DFT results

Within HSE06 hybrid DFT, ScTiAl6 [P4/mmm] (remark: doubtful: it includes the strain energy of another functional's geometry) is found to have a formation energy of -0.45 eV/atom.
Within OFR2, Hf<sub>2</sub>Zr<sub>2</sub>CN [Cmmm] is found to have a density of states within about 0.2 eV of the Fermi level of 0.514 states/eV per atom.
Within PET-OMAD-S (machine-learned potential), SrPdP [P6<sub>3</sub>/mmc] is found to have a volume of 21.4 Å³/atom.
ZrNiAuAl [P-6m2] was studied in HSE06 hybrid DFT, where its calculated band gap equals 0.00 eV.
Mg<sub>3</sub>Hf<sub>3</sub>NiPd<sub>5</sub> [Cmm2] (at 4 GPa) was studied in HSE06 hybrid DFT, where its volume equals 16.6 Å³/atom.
NaAlTe<sub>2</sub> [I-42d] (on the lattice of AgAlTe2) was studied in MS2, where its calculated smallest direct gap equals 3.103 eV.
Within r2SCAN meta-GGA, SrPtGe<sub>3</sub> [I4mm] (at 5 GPa) is found to have a volume of 19.6 Å³/atom.
Within HSE06 hybrid DFT, Zn<sub>3</sub>In<sub>2</sub>O<sub>6</sub> [R3m] is found to have a calculated smallest direct gap of 2.285 eV. In experiments on Zn3In2O6 (lamellar, wurtzite-type ZnO slabs interspersed with InO3 lamella, R-3m), the band gap is 2.6 eV.
InGa<sub>4</sub>As<sub>2</sub>Sb<sub>3</sub> [R3m] (+0.75% uniaxial strain along [0001]) was studied in DFT (PBEsol) (remark: without LO-TO splitting), where its highest zone-center phonon equals 247 cm-1.
Within HSE06 hybrid DFT, Cd<sub>2</sub>HgSSe<sub>2</sub> [P1] is found to have a volume of 27.9 Å³/atom.
Within SevenNet-0 (machine-learned potential), TaRu<sub>5</sub>Si<sub>4</sub> [P4/mmm] is found to have a volume of 13.4 Å³/atom.
In<sub>4</sub>Al<sub>2</sub>As<sub>3</sub>P<sub>3</sub> [P3m1] was studied in DFT (PBEsol) (remark: doubtful), where its static dielectric constant equals 13.4.